{"compound": "tetragonal HgCs₂Se", "space_group": "P4/mmm, tetragonal", "system": "P4/mmm-type order, 33% pairs of dissimilar atoms", "method": "DFT (PBEsol)", "total-energy difference E − E(ordered Fm3̄m) [meV per atom]": 108.9}
{"compound": "Rb2ScAgBr6", "space_group": "P4/mmm", "system": "P4/mmm order with 33% unlike pairs", "method": "TPSS", "remark": "doubtful: it includes the strain energy of another functional's geometry", "total-energy difference E − E(ordered Fm3̄m) [meV per atom]": 43.89}
{"compound": "BaSrTi2O6", "space_group": "P4/mmm", "system": "P4/mmm order with 67% unlike pairs", "method": "rigid-ion Morse (force field)", "total-energy difference E − E(ordered Fm3̄m) [meV per atom]": -3.006}
{"compound": "tetragonal YAgCs₂F₆", "space_group": "P4/mmm, tetragonal", "system": "P4/mmm-type order, 33% pairs of dissimilar atoms", "method": "WC", "remark": "doubtful: it includes the strain energy of another functional's geometry", "total-energy difference E − E(ordered Fm3̄m) [meV per atom]": 38.71}
{"compound": "tetragonal AlAg₂Li", "space_group": "P4/mmm, tetragonal", "system": "P4/mmm-type order, 33% pairs of dissimilar atoms", "method": "PET-MAD-S 1.6 (machine-learned potential)", "total-energy difference E − E(ordered Fm3̄m) [meV per atom]": 65.93}
{"compound": "tetragonal Co₂HfSc", "space_group": "P4/mmm, tetragonal", "system": "P4/mmm-type order, 33% pairs of dissimilar atoms", "method": "PET-OMat-S (machine-learned potential)", "total-energy difference E − E(ordered Fm3̄m) [meV per atom]": -10.39}
{"compound": "Cs2NaSbCl6", "space_group": "P4/mmm", "system": "P4/mmm order with 33% unlike pairs", "method": "BLYP", "remark": "doubtful: it includes the strain energy of another functional's geometry", "total-energy difference E − E(ordered Fm3̄m) [meV per atom]": 65.05}
{"compound": "tetragonal Ga₂PdLi", "space_group": "P4/mmm, tetragonal", "system": "P4/mmm-type order, 33% pairs of dissimilar atoms", "method": "AM05", "remark": "doubtful: it includes the strain energy of another functional's geometry", "total-energy difference E − E(ordered Fm3̄m) [meV per atom]": 64.32}
{"compound": "tetragonal YAgCs₂Br₆", "space_group": "P4/mmm, tetragonal", "system": "P4/mmm-type order, 33% pairs of dissimilar atoms", "method": "vdW-DF", "remark": "doubtful: it includes the strain energy of another functional's geometry", "total-energy difference E − E(ordered Fm3̄m) [meV per atom]": 47.89}
{"compound": "tetragonal SnPbCs₂Br₆", "space_group": "P4/mmm, tetragonal", "system": "P4/mmm-type order, 33% pairs of dissimilar atoms", "method": "SevenNet-l3i5 (machine-learned potential)", "total-energy difference E − E(ordered Fm3̄m) [meV per atom]": -0.040}
{"compound": "tetragonal ScNaK₂F₆", "space_group": "P4/mmm, tetragonal", "system": "P4/mmm-type order, 67% pairs of dissimilar atoms", "method": "PET-OMAD-S (machine-learned potential)", "total-energy difference E − E(ordered Fm3̄m) [meV per atom]": 58.34}
{"compound": "tetragonal InBiH₆", "space_group": "P4/mmm, tetragonal", "system": "P4/mmm-type order, 33% pairs of dissimilar atoms", "method": "DFT (PBEsol)", "total-energy difference E − E(ordered Fm3̄m) [meV per atom]": 11.13}
{"compound": "Li2AgBi", "space_group": "Pm-3m", "method": "RPBE", "remark": "doubtful: it includes the strain energy of another functional's geometry", "total-energy difference E − E(ordered Fm3̄m) [meV per atom]": 53.34}
{"compound": "tetragonal PbSnBa₂O₆", "space_group": "P4/mmm, tetragonal", "system": "P4/mmm-type order, 67% pairs of dissimilar atoms", "method": "DFT (PBEsol)", "remark": "doubtful: it includes the strain energy of another functional's geometry", "total-energy difference E − E(ordered Fm3̄m) [meV per atom]": 3.607}
{"compound": "tetragonal TiHfSr₂O₆", "space_group": "P4/mmm, tetragonal", "system": "P4/mmm-type order, 33% pairs of dissimilar atoms", "method": "DFT (PBEsol)", "remark": "doubtful: it includes the strain energy of another functional's geometry", "total-energy difference E − E(ordered Fm3̄m) [meV per atom]": 16.36}
{"compound": "tetragonal BiNaCs₂I₆", "space_group": "P4/mmm, tetragonal", "system": "P4/mmm-type order, 33% pairs of dissimilar atoms", "method": "hybrid DFT (HSE06)", "remark": "doubtful: it includes the strain energy of another functional's geometry", "total-energy difference E − E(ordered Fm3̄m) [meV per atom]": 128.2}
{"compound": "tetragonal PbSnSr₆O₂", "space_group": "P4/mmm, tetragonal", "system": "P4/mmm-type order, 33% pairs of dissimilar atoms", "method": "PBE0", "remark": "doubtful: it includes the strain energy of another functional's geometry", "total-energy difference E − E(ordered Fm3̄m) [meV per atom]": -0.673}
{"compound": "Cs2YAgCl6", "space_group": "P4/mmm", "system": "P4/mmm order with 67% unlike pairs", "method": "DFT (PBE)", "remark": "doubtful: it includes the strain energy of another functional's geometry", "total-energy difference E − E(ordered Fm3̄m) [meV per atom]": 24.23}
{"compound": "tetragonal Zr₂SrBaO₆", "space_group": "P4/mmm, tetragonal", "system": "P4/mmm-type order, 33% pairs of dissimilar atoms", "method": "PET-MAD-S 1.6 (machine-learned potential)", "total-energy difference E − E(ordered Fm3̄m) [meV per atom]": -4.056}
{"compound": "tetragonal SnAg₂Li", "space_group": "P4₂/mmc, tetragonal", "method": "DFT-LDA", "remark": "doubtful: it includes the strain energy of another functional's geometry", "total-energy difference E − E(ordered Fm3̄m) [meV per atom]": 96.63}
{"compound": "orthorhombic Mo₃Ta", "space_group": "Pmma, orthorhombic", "method": "EAM (force field)", "total-energy difference E − E(ordered Fm3̄m) [meV per atom]": 8.917}
{"compound": "Cs2AgSbCl6", "space_group": "P4/mmm", "system": "P4/mmm order with 67% unlike pairs", "method": "PET-MAD-S 1.6+D3(BJ) (machine-learned potential)", "total-energy difference E − E(ordered Fm3̄m) [meV per atom]": 21.51}
{"compound": "cubic CaLi₂Si", "space_group": "Pm3̄m, cubic", "method": "DFT (PBEsol)", "remark": "doubtful: it includes the strain energy of another functional's geometry", "total-energy difference E − E(ordered Fm3̄m) [meV per atom]": 260.0}
{"compound": "tetragonal LaNaCs₂Cl₆", "space_group": "P4/mmm, tetragonal", "system": "P4/mmm-type order, 33% pairs of dissimilar atoms", "method": "DFT (PBEsol)", "total-energy difference E − E(ordered Fm3̄m) [meV per atom]": 50.75}
{"compound": "tetragonal SnTiPb₂O₆", "space_group": "P4/mmm, tetragonal", "system": "P4/mmm-type order, 33% pairs of dissimilar atoms", "method": "optB88-vdW", "total-energy difference E − E(ordered Fm3̄m) [meV per atom]": 19.30}
{"compound": "tetragonal SnTiSr₂O₆", "space_group": "P4/mmm, tetragonal", "system": "P4/mmm-type order, 67% pairs of dissimilar atoms", "method": "MACE-MPA-0 (machine-learned potential)", "total-energy difference E − E(ordered Fm3̄m) [meV per atom]": 17.29}
{"compound": "tetragonal Pb₂ScSbO₆", "space_group": "P4/mmm, tetragonal", "system": "P4/mmm-type order, 33% pairs of dissimilar atoms", "method": "DFT (PBE)", "remark": "doubtful: it includes the strain energy of another functional's geometry", "total-energy difference E − E(ordered Fm3̄m) [meV per atom]": 66.42}
{"compound": "tetragonal TiCa₂SiO₆", "space_group": "P4/mmm, tetragonal", "system": "P4/mmm-type order, 67% pairs of dissimilar atoms", "method": "PET-OMAD-S (machine-learned potential)", "total-energy difference E − E(ordered Fm3̄m) [meV per atom]": 26.95}
{"compound": "tetragonal LaLiCs₂Cl₆", "space_group": "P4/mmm, tetragonal", "system": "P4/mmm-type order, 67% pairs of dissimilar atoms", "method": "LDA (VWN)", "remark": "doubtful: it includes the strain energy of another functional's geometry", "total-energy difference E − E(ordered Fm3̄m) [meV per atom]": 56.07}
{"compound": "tetragonal Hf₂SrBaO₆", "space_group": "P4/mmm, tetragonal", "system": "P4/mmm-type order, 33% pairs of dissimilar atoms", "method": "DFT (PBEsol)", "remark": "doubtful: it includes the strain energy of another functional's geometry", "total-energy difference E − E(ordered Fm3̄m) [meV per atom]": -4.069}
{"compound": "tetragonal SnCuNi₂", "space_group": "P4/mmm, tetragonal", "system": "P4/mmm-type order, 33% pairs of dissimilar atoms", "method": "DFT (PBEsol)", "remark": "doubtful: it includes the strain energy of another functional's geometry", "total-energy difference E − E(ordered Fm3̄m) [meV per atom]": 110.6}
{"compound": "tetragonal InLiCs₂Br₆", "space_group": "P4/mmm, tetragonal", "system": "P4/mmm-type order, 67% pairs of dissimilar atoms", "method": "DFT (PBEsol)", "total-energy difference E − E(ordered Fm3̄m) [meV per atom]": 22.07}